First-principles data

DFT-r2SCAN gives CuPt-ordered In0.5Ga0.5P (R3m) a strongest Raman line of 313 cm-1, a strongest Raman line percent of area of 28, a strongest Raman line efficiency of 640 ×10⁻⁹ per cm per sr, a total Raman efficiency of 2300 ×10⁻⁹ per cm per sr and a mean electronic permittivity of 9.71.

DFT-r2SCAN predicts that GaPOS3 (P1) has a strongest Raman line of 291 cm-1, a strongest Raman line percent of area of 32, a strongest Raman line efficiency of 720 ×10⁻⁹ per cm per sr, a total Raman efficiency of 2200 ×10⁻⁹ per cm per sr and a mean electronic permittivity of 4.41.

DFT-r2SCAN predicts that Al4BaS7 (Pmn2_1) has a strongest Raman line of 264 cm-1, a strongest Raman line percent of area of 49, a strongest Raman line efficiency of 460 ×10⁻⁹ per cm per sr, a total Raman efficiency of 930 ×10⁻⁹ per cm per sr and a mean electronic permittivity of 4.55.

DFT-r2SCAN predicts that Bi2Ni4Ti3Sb2 (I-42m) has a strongest Raman line of 250 cm-1, a strongest Raman line percent of area of 26, a strongest Raman line efficiency of 2700 ×10⁻⁹ per cm per sr, a total Raman efficiency of 10000 ×10⁻⁹ per cm per sr and a mean electronic permittivity of 21.51.

DFT-r2SCAN gives Sn4OF6 (P2_12_12_1) a strongest Raman line of 369 cm-1, a strongest Raman line percent of area of 10, a strongest Raman line efficiency of 64 ×10⁻⁹ per cm per sr, a total Raman efficiency of 640 ×10⁻⁹ per cm per sr and a mean electronic permittivity of 3.42.

DFT-r2SCAN predicts that Zn2Ba2O2TeSe (P3m1) has a strongest Raman line of 63 cm-1, a strongest Raman line percent of area of 20, a strongest Raman line efficiency of 130 ×10⁻⁹ per cm per sr, a total Raman efficiency of 620 ×10⁻⁹ per cm per sr and a mean electronic permittivity of 5.25.

In experiments on TiO2 (rutile, P42/mnm), the electronic permittivity is 7.33 (low temperature). DFT-r2SCAN gives TiO2-II (Pbcn) a strongest Raman line of 177 cm-1, a strongest Raman line percent of area of 19, a strongest Raman line efficiency of 1200 ×10⁻⁹ per cm per sr, a total Raman efficiency of 6200 ×10⁻⁹ per cm per sr and a mean electronic permittivity of 6.69.

DFT-r2SCAN gives GaInZnSe2S2 (P1) a strongest Raman line of 166 cm-1, a strongest Raman line percent of area of 38, a strongest Raman line efficiency of 1400 ×10⁻⁹ per cm per sr, a total Raman efficiency of 3600 ×10⁻⁹ per cm per sr and a mean electronic permittivity of 6.03.

DFT-r2SCAN gives Li4ZnN6H12 (C222_1) a strongest Raman line of 3430 cm-1, a strongest Raman line percent of area of 19, a strongest Raman line efficiency of 120 ×10⁻⁹ per cm per sr, a total Raman efficiency of 630 ×10⁻⁹ per cm per sr and a mean electronic permittivity of 2.70.

DFT-r2SCAN gives K3VO2(SO4)2 (P21) a strongest Raman line of 977 cm-1, a strongest Raman line percent of area of 10, a strongest Raman line efficiency of 28 ×10⁻⁹ per cm per sr, a total Raman efficiency of 290 ×10⁻⁹ per cm per sr and a mean electronic permittivity of 2.34.

DFT-r2SCAN gives Sn2Ru3Ta2 (R3m) a strongest Raman line of 111 cm-1, a strongest Raman line percent of area of 14, a strongest Raman line efficiency of 4600 ×10⁻⁹ per cm per sr, a total Raman efficiency of 34000 ×10⁻⁹ per cm per sr and a mean electronic permittivity of 24.70.

r²SCAN+rVV10 and r²SCAN predicts that COS (R3m) has a strongest Raman line of 109 cm-1, a strongest Raman line percent of area of 76, a strongest Raman line efficiency of 710 ×10⁻⁹ per cm per sr, a total Raman efficiency of 930 ×10⁻⁹ per cm per sr and a mean electronic permittivity of 2.53.

r²SCAN+rVV10 and r²SCAN predicts that Au2O7Se2 (Pba2) has a strongest Raman line of 474 cm-1, a strongest Raman line percent of area of 26, a strongest Raman line efficiency of 850 ×10⁻⁹ per cm per sr, a total Raman efficiency of 3300 ×10⁻⁹ per cm per sr and a mean electronic permittivity of 5.09.

DFT-r2SCAN gives Tb3WO9B (P6_3) a strongest Raman line of 841 cm-1, a strongest Raman line percent of area of 24, a strongest Raman line efficiency of 120 ×10⁻⁹ per cm per sr, a total Raman efficiency of 500 ×10⁻⁹ per cm per sr and a mean electronic permittivity of 4.13.

DFT-r2SCAN gives Pb2Sb2O7 (Ima2) a strongest Raman line of 633 cm-1, a strongest Raman line percent of area of 21, a strongest Raman line efficiency of 280 ×10⁻⁹ per cm per sr, a total Raman efficiency of 1300 ×10⁻⁹ per cm per sr and a mean electronic permittivity of 4.97.

DFT-r2SCAN gives SrLaTa2O3N3 (P1) a strongest Raman line of 63 cm-1, a strongest Raman line percent of area of 11, a strongest Raman line efficiency of 2400 ×10⁻⁹ per cm per sr, a total Raman efficiency of 23000 ×10⁻⁹ per cm per sr and a mean electronic permittivity of 7.17.